Computed values

crystal & symmetry & case & functional & remark & result \\
\hline
a-Al2O3 (7.2 OH/nm²) & - & reaction [C4H12NSi]* + Mo(C6H6)2 → [C4H12NSi]Mo(C6H6)* + C6H6 at a full inhibitor layer of bis(dimethylamino)dimethylsilane (bound by SiMe2(NMe2)2 + H* → SiC4H12N* + C2H7N; 1.8 per nm²), less one molecule per cell,, 1.11 nm² cell & rev-vdW-DF2//r²SCAN+rVV10 & not checked against measurements; an unconfirmed saddle; one patch of a glass that a learned potential made; the slab has a lower form & barrier height measured from the adsorbed state 2.94 eV \\
titanium nitride & No. 225 & in tension along [111], other stresses relaxed & r2SCAN & past the first instability in r2SCAN & ε_trans (⊥ load, ⊥ [1-10]) at ε_axial = +17.5% -2.9 %; ε_trans (⊥ load, ⊥ [1-10]) at ε_axial = +20% -3.2 %; ε_trans (⊥ load, ⊥ [1-10]) at ε_axial = +22.5% -3.3 %; ε_trans (⊥ load, ⊥ [1-10]) at ε_axial = +25% -3.5 %; ε_trans (⊥ load, ⊥ [1-10]) at ε_axial = +27.5% -3.6 %; ε_trans (⊥ load, ⊥ [1-10]) at ε_axial = +30% -3.7 % \\